{"formula": "Sr2Ca2Bi2S", "sg": "I4/mmm", "xc": "hybrid DFT (HSE06)", "calculated energy band gap [eV]": 1.26}
{"formula": "MnFeGaO4", "sg": "Imma", "xc": "r2SCAN+U", "bulk modulus [GPa]": 186}
{"formula": "ordered CdTe0.25S0.75", "sg": "I-42m", "xc": "derived from HSE06, and from the study of doping limits (r2SCAN+rVV10, against HSE06's band edges)", "doping-limit window width [eV]": 2.51}
{"formula": "SrCaYRuO6", "sg": "P21", "xc": "hybrid DFT (HSE06)", "calculated minimum direct band gap [eV]": 2.65}
{"formula": "Nb3GaC", "sg": "Cmcm", "xc": "DFT (r2SCAN)", "density ρ [g/cm3]": 8.04, "formation energy ΔE_cp relative to the most competing phases [meV/atom]": -26, "cohesive energy E_c [eV per atom]": 6.52, "total density of states (TDOS) at E_F [per eV per atom]": 0.45}
{"formula": "Cu2SiTe3", "sg": "Cc", "xc": "hybrid DFT (HSE06)", "formation energy per atom [eV per atom]": -0.20}
{"formula": "OsAsSe", "sg": "P21/c", "case": "(11-1) surface", "xc": "DFT (r2SCAN)", "surface formation energy [J m-2]": 1.39}
{"formula": "L12 FeNi3", "sg": "Pm-3m", "xc": "DFT (r2SCAN)", "root-mean-square Fermi speed ⟨v_F²⟩^(1/2) [10⁵ m/s]": 5.68, "a-axis plasma frequency [eV]": 6.86, "intraband plasma frequency for b-axis polarisation [eV]": 6.86, "c-axis plasma frequency [eV]": 6.86}
{"formula": "SrB2S4", "sg": "P21/c", "xc": "r2SCAN, averaged at 300 K, over all directions", "avg. m_h* [m0]": 1.66}
{"formula": "Pu5Ru2Pt", "sg": "I4/mcm", "xc": "DFT (r2SCAN)", "modulus of rigidity (G) [GPa]": 20, "elastic modulus (E) [GPa]": 55}
{"formula": "ullmannite-type PdSbS", "xc": "r2SCAN+rVV10", "volume per atom [Å³/atom]": 20.0}
{"formula": "Zn2AlO2N (150)", "sg": "Cmc2_1", "xc": "DFT (r2SCAN)", "surface formation energy [J m-2]": 1.57}